{"formula": "thermal atomic layer deposition of Mo on Mo(110) using MoOF4, CH3CH2I and H2, pulsed in that order", "case": "doses: 10 Pa for 2 s then 100 Pa for 10 s then 100 Pa for 10 s, with 5 s purges", "xc": "a mean-field microkinetic model on r2SCAN+rVV10//rev-vdW-DF2 (worse than guessing on published processes)", "remark": "this model missed its lab check; saturation is unsure, as dense layers rebuild the surface; self-limited growth", "net number of Mo atoms deposited per unit area per cycle at 400 °C [atoms/nm²]": 0.38}
{"formula": "thermal ALD of Mo3Si on Si-terminated Mo3Si(110) from MoO2Cl2, then Si2Cl6, then H2", "case": "doses: 10 Pa for 2 s then 100 Pa for 10 s then 100 Pa for 10 s, with 5 s purges", "xc": "a mean-field microkinetic model on rev-vdW-DF2 (worse than guessing on published processes)", "remark": "this model missed its lab check; some by-products' volatility is assumed; saturation is unsure, as dense layers rebuild the surface; self-limited growth, with solid SiO2 favoured; the amount may depend on the film's assumed reach", "net number of Mo atoms deposited per unit area per cycle at 300 °C [atoms/nm²]": 1.1, "net number of Si atoms deposited per unit area per cycle at 300 °C [atoms/nm²]": 0.50}
{"formula": "thermal ALD of MoSi2 on Si-terminated tetragonal MoSi2(112) using MoCl4, Si2Cl6 and H2 in sequence", "case": "doses: 10 Pa for 2 s then 100 Pa for 10 s then 100 Pa for 10 s, with 5 s purges", "xc": "a mean-field microkinetic model on optB88-vdW//rev-vdW-DF2 (worse than guessing on published processes)", "remark": "this model missed its lab check; some by-products' volatility is assumed; no growth of MoSi2, with solid MoCl2 favoured; that may be false, as this functional puts deposition too far uphill", "net number of Mo atoms deposited per unit area per cycle at 200 °C [atoms/nm²]": 0.00, "net number of Si atoms deposited per unit area per cycle at 200 °C [atoms/nm²]": 0.00}